[hybrid DFT (HSE06)] β-SiC, point defect Gd_{Si}: nearest-neighbour Gd–C distance, charge state +1 = 2.24 Å, Gd off-site displacement, q = +1 = 0.24 Å, nearest-neighbour Gd–C distance, charge state 0 = 2.22 Å, Gd off-site displacement, q = 0 = 0.18 Å, nearest-neighbour Gd–C distance, charge state -1 = 2.22 Å, Gd off-site displacement, q = -1 = 0.01 Å